Calculated properties

Cleavage through a sheet of S on Si sites in the (001) plane of MoSi2 (I4/mmm, #139) (C11b structure, 2.44 S per nm² or 1 per 4 primitive cells of the plane, neutral cell, cut between atomic planes 1.33 Å apart, with Si outermost on both sides) was studied in RPBE on rescaled r²SCAN geometries (remark: not checked against measurements), where its change in relaxed cleavage energy per sulfur atom (energy of segregation from the crystal to the cleaved surface, negative means embrittlement) equals -2.33 eV, its relative change in relaxed work of separation with respect to the pure crystal equals -20.5 % and its relaxed W_sep (total for the two surfaces) equals 3.45 J m-2.